1. Pca2_1 HfO2 (111) slab in vacuum (2 cation layers), polar axis: c, surface substitution: one O by 2 F, substitutions per face: 4, cell area: 45 Å²: r²SCAN+rVV10 (remark: not checked against measurements; it may have no barrier to the lower form; only metastable; the k-mesh can miss a band edge) ionization energy (IE) of the surface toward which the polarization points 9.51 eV, ionization potential of the negatively polarized surface 9.92 eV, E_vac − E_CBM at the positive polar face 4.55 eV, E_vac − E_CBM at the negative polar face 4.97 eV, calculated energy gap (counting any surface states) 4.95 eV